Simulation summary

Compound	Space group	Theory	Remark	Result
YGa2	P6/mmm	r²SCAN	-	energy liberated by reaction with solid Al 0.00 eV per Al atom; relative mass increase Δm/m0 for the first Al uptake step 0.0 %
ZrNbGa2Al4	P4mm	r²SCAN	-	energy liberated by reaction with solid Al 0.00 eV per Al atom; relative mass increase Δm/m0 for the first Al uptake step 0.0 %
HfNbS	Pnma	r²SCAN	the crystal is unstable	energy liberated by reaction with solid Al 2.36 eV per Al atom
La2CBr	R-3m	r²SCAN+rVV10	-	energy liberated by reaction with solid Al 0.75 eV per Al atom; relative mass increase Δm/m0 for the first Al uptake step 7.3 %
La2O2Br	I4/mmm	r²SCAN+rVV10	the crystal is unstable	energy liberated by reaction with solid Al 2.24 eV per Al atom
Nb2PS	Pmm2	r²SCAN	the crystal is unstable	energy liberated by reaction with solid Al 0.97 eV per Al atom
Ta2Ni2RuSi	Cmcm	r²SCAN	the crystal is unstable	energy liberated by reaction with solid Al 2.60 eV per Al atom
Ta3WCN3	Pmm2	r²SCAN	the crystal is unstable	energy liberated by reaction with solid Al 1.87 eV per Al atom